Computed values

According to OFR2, IrNi₂(001) surface (I4/mmm) (15.4 Å film) has an E_surf of 2.39 J m⁻². According to DFT-HSE06, Nb₈Sn(100) surface (I4/mmm) (9.8 Å film) (remark: doubtful: it includes the strain energy of another functional's geometry) has an E_surf of 2.69 J m⁻². According to DFT-PBEsol, CaMgLaAg(110) surface (P4mm) (10.6 Å film) has an E_surf of 0.79 J m⁻². At the DFT-PBEsol level, the (110) surface of RaO (Fm-3m) (4.0 Å film) shows an E_surf of 0.42 J m⁻². According to vdW-DF3-opt2, NbCoGe(001) surface (Pnma) (7.1 Å film) (remark: doubtful: it includes the strain energy of another functional's geometry) has an E_surf of 2.91 J m⁻². At the DFT-PBEsol level, the (001) surface of KNO2 (P21/c) (6.7 Å film) shows an E_surf of 0.10 J m⁻². At the DFT-r2SCAN level, Rb₂UO₄(100) surface (I4/mmm) (10.8 Å film) shows an E_surf of 0.62 J m⁻². According to mBEEF, the (110) surface of CaTcF6 (Fm-3m) (8.8 Å film) (remark: doubtful: it includes the strain energy of another functional's geometry) has an E_surf of 0.49 J m⁻². According to r²SCAN+D3(BJ)-ATM, BaRuV₂O₈(101̄0) surface (P3̄m1) (4.8 Å film) (remark: doubtful: it includes the strain energy of another functional's geometry) has an E_surf of 1.48 J m⁻². At the DFT-r2SCAN level, Y₆GaAs₂(101̄0) surface (P6̄2m) (20.3 Å film) shows an E_surf of 0.69 J m⁻². According to vdW-DF, the (11-20) surface of Sr2ScBiO6 (R-3) (5.8 Å film) (remark: doubtful: it includes the strain energy of another functional's geometry) has an E_surf of 1.07 J m⁻². At the DFT-PBEsol level, the (001) surface of NaOsO3 (Pnma) (10.6 Å film) shows an E_surf of 1.21 J m⁻². According to SevenNet-l3i5 (machine-learned potential), BaMnP₂Se₈(101̄0) surface (P3̄) (15.8 Å film) has an E_surf of 0.02 J m⁻². According to DFT-PBEsol, Ga₃B₂P₃Sb₂(112̄0) surface (R3m) (7.5 Å film) has an E_surf of 0.50 J m⁻². According to rev-vdW-DF2, Hf₃Cu(110) surface (P4/mmm) (4.4 Å film) (remark: doubtful: it includes the strain energy of another functional's geometry) has an E_surf of 1.88 J m⁻². According to DFT-r2SCAN, Ag₄CuIn(010) surface (Amm2) (4.4 Å film) has an E_surf of 0.96 J m⁻².